DFT results

At the LDA level, ZrPdSe4 [P2/m] (-1.2% uniaxial strain along [001]) shows a density of states within about 0.2 eV of the Fermi level of 0.327 states/eV per atom, an energy relative to the unstrained cell of 0.640 meV/atom and a uniaxial stress, positive in tension of -0.679 GPa.